We ran DFT-r2SCAN on Li<sub>3</sub>Ti<sub>3</sub>Ir<sub>3</sub>SnSi<sub>2</sub> (Imm2) and found that its average distance between Si and its 8 nearest neighbours is 2.588 Å.
We ran DFT-PBEsol on Fe<sub>9</sub>SnSi<sub>2</sub> (Immm) and found that its average distance between Si and its 8 nearest neighbours is 2.409 Å.
We ran DFT-r2SCAN on Pt<sub>4</sub>SiGe<sub>3</sub> (Pm) and found that its average distance between Si and its 8 nearest neighbours is 2.650 Å and its average distance between Ge and its 8 nearest neighbours is 2.694 Å.